First-principles data

| Crystal | Space group | Case | experiment | Functional | Remark | Result |
|---|---|---|---|---|---|---|
| spinel zinc iron oxide | - | temperature: 300 | thermal conductivity = 4.06 W/(m K) (ceramic, 293 K, sintered at 1300 C) | r2SCAN+U | without scattering by spins | maximum directional κL at 300 K from the r2SCAN+U phonon Boltzmann transport equation 19.85 W/m-K; orientation-averaged κph at 300 K with all elements monoisotopic (Boltzmann transport, r2SCAN with a Hubbard U correction) 20.07 W/m-K; lattice thermal conductivity along the a axis at 300 K from the Boltzmann transport equation with r2SCAN+U 19.85 W/m-K; b-axis κL at 300 K from the phonon BTE with r2SCAN+U 19.85 W/m-K; phonon thermal conductivity in the c direction at 300 K from the BTE with r2SCAN+U force constants 19.85 W/m-K |
| N5Zr6 | C2/m | - | - | r2SCAN | - | formation energy per atom -1.8 eV atom⁻¹ |
| Ga2Se5(110) | I4/m | - | - | r2SCAN+rVV10 | - | surface formation energy 0.3 J m-2 |
| Ge2Te3 | R-3m | (11-26) surface | - | r2SCAN | - | surface formation energy 0.2 J m-2 |
| KIrTe2 | R-3m | - | - | r2SCAN+rVV10 | - | calculated E_gap 1.1 eV |
| NbV3O4(AsO4)4 | P4 | - | - | r2SCAN+rVV10 | - | magnetic moment per atom 0.0 μB per atom |
| Ge3O10Sr4 | I4/mmm | - | - | r2SCAN | - | theoretical density 6.03 g cm⁻³; formation energy with respect to competing phases 78 meV/atom; atomization energy per atom 5.31 eV atom⁻¹ |
| NaLiYScSeS3 | R3m | - | - | r2SCAN | - | formation energy per atom -2.0 eV atom⁻¹ |
| CaSm2Se4 | I-42d | - | - | HSEsol | 4f levels left out | calculated E_gap 2.4 eV |
| carbon ditelluride (CTe2) | Cmce | - | - | HSE06+D3 | - | formation energy per atom 1.3 eV atom⁻¹ |
| CsRb3Mg2I8 | Pm | - | - | r2SCAN+rVV10 | - | theoretical density 3.82 g cm⁻³; formation energy with respect to competing phases 13 meV/atom; atomization energy per atom 2.82 eV atom⁻¹ |
| Al2As4HgSn | I-42m | - | - | HSE06 | - | volume 25 Å3/atom |
| B2Fe3Ni3(111) | P21 | - | - | r2SCAN | - | surface formation energy 2.4 J m-2 |
| Bi2Co3LiSnZr3 | P3m1 | temperature: 300 | - | Boltzmann equation in r2SCAN+rVV10 | - | lattice thermal conductivity (κxx + κyy + κzz)/3 at 300 K (r2SCAN, BTE) 8.65 W/m-K; lowest principal lattice thermal conductivity at 300 K from the phonon Boltzmann equation with r2SCAN force constants 8.32 W/m-K; κL anisotropy (max/min) at 300 K from the r²SCAN phonon BTE 1.06; r2SCAN BTE mode-averaged phonon linewidth normalized by frequency at 300 K 0.50 %; fractional contribution of intermode tunnelling to κph at T = 300 K from the phonon Boltzmann equation in r2SCAN 1.46 % |
| yttrium oxyselenide (Y2O2Se) | I4/mmm | - | - | HSE06 | - | calculated minimum direct band gap 3.46 eV |
| diboron trioxide (B2O3) | Pbcn | temperature: 300, grain: 1000 | B2O3 (amorphous): thermal conductivity = 0.58 W/(m K) (300 K) | HSE06 | - | maximum directional lattice thermal conductivity κ_lat at T = 300 K (BTE with HSE06 force constants) 93.80 W/m-K; mean lattice contribution to the thermal conductivity at 300 K with all elements monoisotopic (Boltzmann equation, HSE06) 91.87 W/m-K; 4ph share of the total scattering rate of heat-carrying phonons at 300 K (HSE06 phonon BTE) 4.7 %; cutoff MFP giving half of the total lattice thermal conductivity at 300 K by the BTE with the HSE06 hybrid functional 193.3 nm; phonon thermal conductivity along a at 300 K from the BTE with HSE06 force constants 88.89 W/m-K; HSE06-BTE κl ∥ b at 300 K 86.35 W/m-K |